DFT results

gas-phase formation of CuH and AlH<sub>2</sub>I from CuI and AlH<sub>3</sub> via ligand exchange by ωB97M-V//ωB97X-D3(BJ) (remark: not checked against measurements) => heat of reaction ΔH at 298 K 13.1 kJ mol⁻¹, ΔG<sub>rxn</sub> (100 °C, 1 bar) 10.8 kJ mol⁻¹, ΔG<sub>rxn</sub> (200 °C, 1 bar) 10.1 kJ mol⁻¹, ΔG<sub>rxn</sub> (300 °C, 1 bar) 9.4 kJ mol⁻¹, ΔG<sub>rxn</sub> (400 °C, 1 bar) 8.6 kJ mol⁻¹
gas-phase formation of MoHBr<sub>3</sub> and SiH<sub>3</sub>SiH<sub>2</sub>Br from MoBr<sub>4</sub> and Si<sub>2</sub>H<sub>6</sub> via ligand exchange by CCSD(T)//ωB97X-D3(BJ) (remark: not checked against measurements) => heat of reaction ΔH at 298 K 33.6 kJ mol⁻¹
the gas-phase reaction CH3CCN(CH3)CH3 → CH3CCNCH3 + CH3 by RPBE//PBE0-D3(BJ) => ΔH<sub>rxn</sub> at 298 K 214.3 kJ mol⁻¹
gas-phase reaction AlHBr2 → AlBr + HBr by optB88-vdW//PBE0-D3(BJ) (remark: the same calculation in ωB97M-V missed its lab check) => ΔH<sub>rxn</sub> at 298 K 197.9 kJ mol⁻¹
gas-phase reaction CH3NHCCH → CH3NCCH + H by CCSD(T)//PBE0-D3(BJ) (remark: not checked against measurements) => ΔH<sub>rxn</sub> at 298 K 350.7 kJ mol⁻¹
gas-phase reaction PtCl2(CO)2 → PtCl2(CO) + CO by r²SCAN+rVV10//PBE0-D3(BJ) (remark: not checked against measurements) => ΔH<sub>rxn</sub> at 298 K 188.6 kJ mol⁻¹
gas-phase abstraction pathway from Zn(C<sub>2</sub>H<sub>5</sub>)<sub>2</sub> + H to Zn(CH<sub>3</sub>CH)(C<sub>2</sub>H<sub>5</sub>) + H<sub>2</sub> by PW6B95-D3(BJ)//ωB97X-D3(BJ) => heat of reaction ΔH at 298 K -37.5 kJ mol⁻¹
gas-phase conversion of the N,N'-dimethylacetamidinate complex Rh(Me-amd)(CO) to RhH(Me-amd)(NH<sub>2</sub>)(CO) by oxidative addition of NH<sub>3</sub>, Me-amd: N,N'-dimethylacetamidinate by PW6B95-D3(BJ)//ωB97X-D3(BJ) (remark: the same calculation in ωB97M-V missed its lab check on transition metals' reaction enthalpies; a species has a lower, rearranged form) => heat of reaction ΔH at 298 K -20.6 kJ mol⁻¹
insertion reaction RhCl(CO)<sub>2</sub> + SiF<sub>2</sub> → Rh(SiClF<sub>2</sub>)(CO)<sub>2</sub> in the gas phase by PBE0-D3(BJ)//ωB97X-D3(BJ) (remark: the same calculation in ωB97M-V missed its lab check on transition metals' reaction enthalpies) => heat of reaction ΔH at 298 K -233.0 kJ mol⁻¹
the gas-phase reaction Al(CH3CH(CH2)CH3)2(N(CH3)2) → AlH(CH3CH(CH2)CH3)(N(CH3)2) + CH3C(CH2)CH3 by rev-vdW-DF2//PBE0-D3(BJ) (remark: the same calculation in ωB97M-V missed its lab check) => ΔH<sub>rxn</sub> at 298 K 91.1 kJ mol⁻¹
gas-phase reaction HfCpCl3 + SiF(OSiH3)3 → HfCpCl2F + SiCl(OSiH3)3, second reactant: a molecular model of a fluoride; surface modeled: silica by PW6B95-D3(BJ)//ωB97X-D3(BJ) (remark: not checked against measurements) => heat of reaction ΔH at 298 K 38.5 kJ mol⁻¹
gas-phase reaction Al(OiPr)3 → Al(OH)(OiPr)2 + propene by r²SCAN-D4//PBE0-D3(BJ) (remark: not checked against measurements) => heat of reaction at 298 K (ΔH, negative if exothermic) 62.4 kJ mol⁻¹